First-principles data

When F$_{6}$KNaTi (space group P312) (+2% biaxial strain in the (10-10) plane) is calculated with HSE06 hybrid DFT, the theoretical energy gap is 7.28 eV.

When B$_{2}$C$_{2}$Ca (space group Pnnm) is calculated with HSE06 hybrid DFT, the ΔE$_{f}$ is -0.25 eV/atom.